DFT results

[DFT-PBEsol] β-Si3N4(0001) with surface densities of 6.0 nm⁻² for NH2 and 6.0 nm⁻² for NH, band of the twist of CH2 bonded to C and Ru (mixed with the rock of CH2 bonded to C and Ru; the higher in wavenumber of 2 such; one mode per cell) at the reacting site after the step Ru(dmbd)(CO)3 → Ru(dmbd)(CO)2* + CO (dmbd = 2,3-dimethylbutadiene), 1.5 nm² per periodic cell (remark: not checked against measurements; the product may have lower forms): out-of-plane IR intensity per cell = 0.2 km/mol
[r2SCAN+rVV10] amorphous SiO2 with 4.1 OH per nm², band of the wag of CH2 bonded to C and N (mixed with the umbrella of CH3 bonded to C; twist of CH2 bonded to C and N; one mode per cell) at the reacting site after the step O-H* + (O)2Hf(NEtMe)2* → (O)3Hf(NEtMe)* + HNEtMe (earlier: Hf(NEtMe)4 binds at O-H and loses NEtMe as HNEtMe, then the grafted group loses NEtMe as HNEtMe to another O-H), 1.5 nm² cell (remark: not checked against measurements; one small patch, and a learned potential made the glass; the product may have lower forms): out-of-plane IR intensity per cell = 9.6 km/mol